Task: estimate the DFT-HSE06 result for interstitial H near the interface of HfO2/SiO2 on Si0.75Ge0.25(001) strained to Si (0.0 Å into the Si0.75Ge0.25 from interface 1, the upper (001) face of Si0.75Ge0.25 against SiO2, bonded to 1 Ge + 1 Si at charge +1, bonded to 1 Si at charge -1) (remark: one site in one model; shallow levels aren't counted).
Answer: stable charge state at the VBM of Si0.75Ge0.25 1 e and q (EF at Si0.75Ge0.25 CBM) -1 e

Q: What does DFT-r2SCAN give for Ti on Si's site near the interface of pseudomorphic Si0.75Ge0.25 on Si(001) (2.0 Å from interface 1 into the Si, bonded to 4 Si atoms) (remark: one site in one model; shallow levels aren't counted)?
A: The stable charge state at the VBM of Si0.75Ge0.25 is 0.00 e and the q (EF at Si0.75Ge0.25 CBM) is -1 e.